Calculated properties

At the r²SCAN level, the (0001) surface of Ni21Cd5In9Sb7 (nickel cadmium indium antimonide) (P-6) shows a ΔE_H* (r2SCAN) of -0.93 eV, a ΔE_S* (r2SCAN) of -2.45 eV and an E_ads(H) − E_ads(S) (r2SCAN) of 1.52 eV.
According to r²SCAN, the (001) surface of Ba3Ta2O7 (I4/mmm) (slab: large) has a ΔE_H* (r2SCAN) of -0.46 eV.
At the r²SCAN level, the (001) surface of Hf-Au compound HfAu (P4/nmm) (slab: large) shows a ΔE_H* (r2SCAN) of -0.06 eV.
According to r²SCAN, the (001) surface of Nd2IrAg (P21/m) has a ΔE_H* (r2SCAN) of -0.43 eV.
According to r²SCAN, the (10-10) surface of NiSn (P63/mmc) (slab: large) has a ΔE_H* (r2SCAN) of -0.62 eV, a CO adsorption energy (r2SCAN) of -1.61 eV and an E_ads(H) − E_ads(CO) (r²SCAN) of 0.99 eV.
At the r²SCAN level, the (101) surface of Ta4Fe3CoSi4 (tantalum iron cobalt silicide) (Pm) (slab: large) shows a ΔE_H* (r2SCAN) of -1.06 eV.
At the r²SCAN level, the Ti-Pd-Zn compound Ti2Pd4Zn (I4/mmm) (slab: large) shows a ΔE_H* (r2SCAN) of -0.52 eV.
According to r²SCAN, the (001) surface of KBa7Ni9Ru3Zn4GeAs15 (Pmm2) has a ΔE_H* (r2SCAN) of 0.21 eV.
At the r²SCAN level, the (0001) surface of Ni-Ir-Au compound Ni2Ir5Au2 (P-3m1) (slab: large) shows a ΔE_H* (r2SCAN) of 0.41 eV, a ΔE_O* (r2SCAN) of 3.00 eV and an E_ads(H) − E_ads(O) (r2SCAN) of -2.59 eV.
At the r²SCAN level, the (021) surface of NaNb2O5 (sodium niobium oxide) (Cmcm) (slab: large) shows a ΔE_H* (r2SCAN) of -0.38 eV.
According to r²SCAN, the (0001) surface of Ni3InSn4Sb (nickel indium tin antimonide) (P3m1) has a ΔE_H* (r2SCAN) of 0.05 eV, a CO adsorption energy (r2SCAN) of -0.89 eV and an E_ads(H) − E_ads(CO) (r²SCAN) of 0.95 eV.
According to r²SCAN, the Ag-Al compound Ag5Al (P-62m) (slab: large) has a ΔE_H* (r2SCAN) of 0.02 eV.
According to r²SCAN, the (100) surface of Ta7Nb2Te (tantalum niobium telluride) (P21/c) (slab: large) has a ΔE_H* (r2SCAN) of -0.59 eV, a ΔE_Cl* (r2SCAN) of -1.05 eV and an E_ads(H) − E_ads(Cl) (r2SCAN) of 0.45 eV.
At the r²SCAN level, the (001) surface of ordered Hf0.5Zr1.5Pd (P4mm) shows a ΔE_H* (r2SCAN) of -0.84 eV.
At the r²SCAN level, the (0001) surface of CdRhO3 (R-3) (slab: large) shows a ΔE_H* (r2SCAN) of -1.10 eV, an OH adsorption energy (r2SCAN) of 1.05 eV and an E_ads(H) − E_ads(OH) (r²SCAN) of -2.15 eV.
According to r²SCAN, the (111) surface of Fe3Co8Ni12B6 (Fm-3m) has a ΔE_H* (r2SCAN) of -0.75 eV, an OH adsorption energy (r2SCAN) of -0.91 eV and an E_ads(H) − E_ads(OH) (r²SCAN) of 0.15 eV.